Calculated properties

## [TiO(NH₃)(H₂O)₄]2+ (solvent: water), oct., spin mult. 1
B3LYP-D4/C-PCM with no outer waters results
Ti–NH3 bond length: 2.162 Å
Ti–O(oxo) bond distance: 1.620 Å
shortest Ti–O(aqua) bond length: 2.059 Å
length of the longest titanium–water bond: 2.323 Å